First-principles data

At the DFT (PBEsol) level, anosovite-type N5Ta3 shows a computed lowest direct bandgap of 1.412 eV. At the DFT (PBE) level, a slab model of the (101) surface of FeNi (about 10 Å thick ({111} on the underlying cubic axes)) shows a net spin moment of 1.69 μ_B/atom. At the PBEsol+D3 level, the (100) face of orthorhombic GeN2Zn (Pna2_1) (8.2 Å film) shows a computed band gap E_g of 1.20 eV. When GeN2Zn (Pna21) is measured, the band gap is 3.4 eV (vapor-liquid-solid grown, photoluminescence). According to PBE+D3(BJ), a P-on-Se substitution (P_Se) in SSeW (P-3m1) (25% P) has a computed gap between the highest occupied and lowest unoccupied levels of 0.000 eV. According to r2SCAN meta-GGA, a neutral W vacancy defect (Vac_W) (next to 4 Nb and 4 W) in Nb2W3 (I4/mmm) (25-atom cell) has a D(E) averaged from about 0.4 eV below to about 0.4 eV above E_F of 0.647 states/eV per atom. According to DFT (PBEsol), the (11-20) face of CoMnSn (P6_3/mmc) (8.6 Å film) has a net spin moment of 1.40 μ_B/atom. At the DFT-LDA level, a (001) film of TiO2 (about 9 Å thick, with Se for the outermost O) shows a ⟨d_NN⟩ of 1.950 Å, a z_max − z_min of the atomic positions of 9.482 Å and a substituent–host NN distance in the slab of 2.293 Å. At the DFT (PBE) level, a neutral Si vacancy defect (Vac_Si) (next to 1 Co and 3 Ni) in CoNi4Si10 (Immm) (30-atom cell) shows an average outward relaxation of the first-neighbor shell around the defect of 0.053 Å and a greatest distance moved by any host atom of 0.080 Å. At the DFT (PBE) level, neutral antisite Ag on the La sublattice (Ag_La) in AgLaO2 (R-3m) (28-atom cell, from the pure elements) shows a formation energy of 9.59 eV. According to DFT (PBEsol), the (11-20) face of PtSeTe (P3m1) (7.8 Å film) has a workfunction of 5.05 eV. At the DFT-LDA level, a neutral N vacancy (next to 1 In and 5 Sc) in Sc2InN3 (I4/mmm) (30-atom cell) (remark: doubtful) shows a total magnetic moment per cell of 0.000 Bohr magnetons and a maximum atom-resolved spin moment of 0.000 Bohr magnetons. According to DFT (PBE), the (110) face of FeNi2Zn (Pmmm) (4.1 Å film) has a net spin moment of 0.97 μ_B/atom.